When the reaction Sr-O + HCl → Sr-Cl + H-O of one molecule with one Sr-O bond in SrTiO3 glass (one representative site: d(Sr–O) = 2.5 Å, attacked Sr neighbors 8 O, leaving O neighbors 1 Ti + 3 Sr, ∠Sr–O–X = 94°, 106°, 114° from this bond) is calculated with PBE0-D3(BJ) on r2SCAN+rVV10 geometries (remark: a learned potential made the glass), the computed supercell bandgap at the Γ point prior to insertion of the molecule is 5.65 eV.
We ran r²SCAN on an O atom (bonded to 3 Ga; 3.00 Å from the defect) at interstitial H (charge +1; as a hydroxyl; nearest metals Ga at 2.4 Å, Ga at 2.5 Å, Ga at 2.7 Å, Ga at 3.0 Å and Ga at 3.5 Å) in Ga2O3 in the amorphous phase (remark: such values missed their lab check; a learned potential made the glass; includes a lasting rearrangement of the glass) and found that its ¹⁷O C_Q is 4.57 MHz and its quadrupolar asymmetry parameter ηQ is 0.47.
We ran r2SCAN-D4/SMD//B3LYP-D4 with no outer waters and a literature proton hydration energy on [Cd(C3H3O4)(H2O)5]⁺(aq) + H2O(aq) ⇌ [Cd(C3H2O4)(H2O)6](aq) + H⁺(aq) (ligand, in any protonation state: malonate) (remark: the same calculation in ωB97M-V/SMD missed its lab check; the method's mean absolute error on like measurements is 4.0 log units) and found that its −log Ka at 25 °C is 6.9.
We ran GGA-PBEsol on Ti at the Ir/TaN coincidence phase boundary, (111) plane of Ir against the N-terminated (0001) plane of WC-type TaN (Γ = 1/1.02 atoms/nm², 16:13 interface supercell, twisted by 13.9°, TaN lattice strained 2.7% and 2.7%) (remark: the same calculation in r2SCAN missed its lab check; an idealized interface, with no sites tried inside the TaN; the fracture surfaces are metastable) and found that its solute-induced change in the work of separation per solute atom in the Rice-Wang model, solute on the TaN side after fracture (negative = embrittling) is 0.30 eV.
We ran r2SCAN-D4//ωB97X-D3(BJ) on the gas-phase dissociative ionization e⁻ + Se(NEt2)(OH) → Se(OH) + NEt2⁺ (rearranged) + 2 e⁻ (remark: not checked against measurements) and found that its thermochemical onset at 0 K is 7.30 eV.
When gaseous MoHF4 (name: tetrafluorohydridomolybdenum) is calculated with G0W0@ωB97X-D3(BJ)//ωB97X-D3(BJ) (remark: not checked against measurements), the ionization energy of occupied level 7, counted from the highest, degenerate levels grouped is 15.4 eV, the ionization energy of occupied level 8, counted from the highest, degenerate levels grouped is 15.9 eV, the ionization energy of occupied level 9, counted from the highest, degenerate levels grouped is 16.6 eV, the ionization energy of occupied level 10, counted from the highest, degenerate levels grouped is 17.2 eV, the ionization energy of occupied level 11, counted from the highest, degenerate levels grouped is 17.7 eV and the ionization energy of occupied level 12, counted from the highest, degenerate levels grouped is 17.8 eV.
We ran LC-ωPBE-D3(BJ)/SMD//B3LYP-D4 on HF attack on a Si(OH)2F-OSiH3 cluster representing SiO2 with Si–O bond rupture in aqueous medium (1 M etchant, 4 more waters treated explicitly, associative channel) (remark: this method missed its lab check; the change with temperature is unreliable) and found that its log10 of the per-bond transition state theory rate in s⁻¹ at 80 °C in 1 M etchant is 4.9.
We ran r2SCAN+rVV10 on zinc-blende ZnO doped with 4.17% Li on the cation sublattice and compensated by 2.08% vacancies on the O sublattice (fully relaxed, single Zn46Li2O47 SQS) (remark: the same calculation in HSE06 missed its lab check) and found that its computed E_gap (counting any defect levels) is 1.11 eV.
We ran PBEsol on HSE06 geometries on Hf substituting for Al next to Hf substituting for Al (Hf_Al–Hf_Al) in sapphire (aluminum oxide) (charge +1, spin 1/2, about D3 symmetry, nucleus: Al with 6 O at 1.84 to 1.97 Å, 3.27 Å from the atom with the most spin, mean of 6 alike) and found that its ²⁷Al nuclear quadrupole coupling constant (NQCC) is 2.17 MHz and its N↑ − N↓ in the atom's Voronoi cell is 0.000 electrons.
When the reaction O3* → O2* + O* on Rh(211) precovered with 7.5 O per nm² (1.07 nm² cell) is calculated with harmonic transition-state theory on rev-vdW-DF2 (remark: this method missed its lab check on clean surfaces' barriers; the layer rearranges into a higher form than its reference, and a lower one may exist; any barrier to entering the layer is left out; no saddle, as the path falls straight to the products), the log10(reaction probability per collision from the gas) at 300 °C, site blocking by the layer ignored is 0.0.
We ran r2SCAN+rVV10 on Zn0.67Mg0.33O in the NaCl (B1) structure containing 8.33% calcium on the metal sites (fully relaxed, single Zn28Mg16Ca4O48 SQS) and found that its O effective coordination number is 5.9 and its mean bond distance of O to its bonded neighbours is 2.134 Å.
When the first intermediate of Ga–As bond scission in Ga(OH)2(H2O)-AsH2 (GaAs cluster model) by HF in water (4 further explicit waters, etchant at 1 mol/L, a path on which the metal first binds the new group; at this point: with the bond whole and a new group other than water on the metal) is calculated with B3LYP-D4/C-PCM, the r(Ga–As_leaving) is 2.418 Å, the new Ga–F bond length is 1.863 Å and the new bond–leaving group bond angle is 115 °.
We ran DD-RSH-CAM on Sn substituting for Mg (Sn_Mg) in magnesium aluminum oxide spinel in Fd-3m (remark: the host's gap may be too wide) and found that its transition level ε(2+/+) measured from the VBM is 5.67 eV, its transition level ε(2+/+) measured down from the CBM is 3.57 eV, its transition level ε(+/0) measured from the VBM is 6.03 eV and its transition level ε(+/0) measured down from the CBM is 3.21 eV.
When a missing O atom (v_O) in bixbyite scandia (μ_tot(q = +2) = 0 μB, μ_tot(q = +1) = 1 μB) is calculated with DD-r2SCAN (remark: such values missed their lab check), the structural relaxation energy of the q = +2 state from the atomic positions of the q = +1 state is 1.17 eV, the Huang–Rhys factor S for relaxation in charge state +2 from the geometry of charge state +1 is 24, the 1D effective phonon energy ħΩ, charge +2, +2/+1 CCD is 42 meV, the structural relaxation energy of the q = +1 state from the atomic positions of the q = +2 state is 1.17 eV, the Huang–Rhys factor S for relaxation in charge state +1 from the geometry of charge state +2 is 24 and the 1D effective phonon energy ħΩ, charge +1, +2/+1 CCD is 44 meV.
We ran r2SCAN with a full core hole on an O atom (neighbours Zn at 2.02 Å (which has 5 O), In at 2.14 Å (6 O), In at 2.24 Å (5 O), In at 2.29 Å (5 O)) in In-Zn-O in the amorphous phase (In:Zn at. ratio 5:1) (no defects, quench #4, broadening = 1 eV, energy calibrated to expt. ZnO peak) (remark: such values missed their lab check; a learned potential made the glass) and found that its onset energy of the oxygen K-edge NEXAFS spectrum at the 0.25 Mb level is 531.62 eV, its centroid energy of the O K-edge absorption spectrum between 528 and 548 eV is 538.12 eV, its O K-edge XANES peak energy (peak 1 of 3) is 533.3 eV, its O K-edge NEXAFS peak energy (2nd peak out of 3) is 537.5 eV and its energy position of peak 3 of 3 in the O K-edge absorption spectrum is 541.9 eV.
When CH2CH2I(ads) on Cl-precovered Ru(0001) with an Cl areal density of 5.9 × 10^14 cm⁻² (in-plane cell area 1.02 nm²) is calculated with RPBE//rev-vdW-DF2 (remark: the same calculation in rev-vdW-DF2 missed its lab check on clean surfaces), the formation energy referenced to gas-phase CH4, HI and H2 is 2.73 eV.
When an O atom (bonded to 2 In and 2 Zn at 1.90 to 2.19 Å) in amorphous 2:1:2 indium-gallium-zinc oxide (sample 7, generated by quenching, no defect introduced) is calculated with LAK on r2SCAN geometries (remark: such values missed their lab check; a learned potential made the glass), the ¹⁷O C_Q is 3.96 MHz.
We ran HSE06 + one-dimensional multiphonon theory on a C interstitial next to an interstitial H atom (C_i–H_i) in 4H-silicon carbide (spin-polarized, total moment 1 μB at charge state 0 and 0 μB at charge state -1, not the lowest-energy structure but a metastable one at charge state -1) (remark: such values missed their lab check badly, and real capture can be far faster) and found that its direct multiphonon-emission cross section for conduction-band electron capture at 300 K, q = 0 is 6.3e-16 cm², its direct multiphonon-emission cross section for conduction-band electron capture at 150 K, q = 0 is 8.8e-16 cm², its direct multiphonon-emission cross section for conduction-band electron capture at 450 K, q = 0 is 5.2e-16 cm², its Cn (300 K, direct multiphonon capture, defect charge q = 0 before capture) is 1.2e-08 cm³/s and its activation energy of the electron capture cross-section near 300 K, charge state 0 is -0.01 eV.
When the gas-phase abstraction SnCl2 + SiCl3 → SnCl + SiCl4 is calculated with PW6B95-D3(BJ)//ωB97X-D3(BJ) (remark: the same calculation in ωB97M-V missed its lab check on activation energies), the 298 K activation enthalpy for the doublet channel measured from the separated-reactant asymptote is -34.3 kJ mol⁻¹.
We ran optB88-vdW//rev-vdW-DF2 on ligand loss from Mo(N(CH3)2)4* to give Mo(N(CH3)2)3* and N(CH3)2* on silicon-terminated Mo5Si3(110) (remark: the same calculation in rev-vdW-DF2 missed its lab check; the barrier may be far too high, as the top wasn't joined to the reactant; no saddle, as the path falls straight to the products) and found that its maximum energy along the proposed reaction path, relative to the adsorbed reactant is 0.32 eV and its maximum energy along the proposed reaction path, relative to the gas-phase reactant is -2.26 eV.
When a single Mg adatom at an A step (with a square microfacet) of Pd(111) is calculated with r2SCAN+rVV10 (remark: this method missed its lab check on metal adatoms; the slab's magnetism may be an artefact), the adsorption energy at the step foot, relative to the free atom (negative = bound) is -3.799 eV.
We ran rev-vdW-DF2//r2SCAN+rVV10 on the reaction Zr* + 4 F* + PEt3(g) → Zr vacancy + ZrF4(PEt3)(g) at a top Zr atom (originally bonded to 6 F) on β-ZrF4(100) (1.54 nm² cell) (remark: not checked against measurements) and found that its ΔE_rxn per atom removed (overall reaction) is 1.72 eV.
We ran ωB97M-V/SMD//B3LYP-D4 on Zr-O bond breaking by aqueous HF/H3O⁺ etchant in the Zr(OSiH3)2(OH)-OSiH3 cluster model of Zr silicate (3 additional explicit water molecules, 1 M pre-associated etchant, alternative to the lowest pathway found, incoming group binds to the metal first) (remark: this method missed its lab check; the metal has fewer neighbors than in many solids, so may react far more easily than its film; the metal may hold too few waters; ωB97M-V's barriers on metals are below measured ones; forms with a further bridge, which can be much lower, were left out) and found that its ΔG‡(25 °C, largest rise from reactants or any earlier minimum) is 29.6 kJ mol⁻¹.
We ran optB88-vdW//rev-vdW-DF2 on the surface reaction Si2H6(ads) → 2 SiH3(ads) on Ir(111) with 3.1 preadsorbed acetylacetonate ligands per nm² (1.61 nm² cell, acac: acetylacetonate) (remark: the same calculation in rev-vdW-DF2 missed its lab check on clean surfaces' barriers; it may split as it lands; the layer has a lower arrangement that the search missed; the layer rearranges into a higher form than its reference, and a lower one may exist; the search may have missed a lower arrangement of the layer; the path may rise further; only an estimate, as no saddle converged) and found that its reaction barrier measured from the adsorbed reactant is 0.72 eV.